{"compound": "pre-reaction complex of the gas-phase ligand exchange PtCl2(CO)2 + Al(C2H5)3 → Pt(C2H5)Cl(CO)2 + Al(C2H5)2Cl", "system": "total electron spin 0", "method": "ωB97X-D3(BJ)", "distance between the Pt and Cl atoms whose bond is broken in the reaction [Å]": 2.30, "Pt–Cl Mayer BO (bond cleaved in the reaction)": 0.65, "distance between the Al and C atoms whose bond is broken in the reaction [Å]": 1.97, "Al–C Mayer BO (bond cleaved in the reaction)": 1.02, "d(Pt–C) for the bond formed by the reaction [Å]": 3.69, "Mayer bond order (MBO) of the Pt–C bond created during the reaction": 0.00}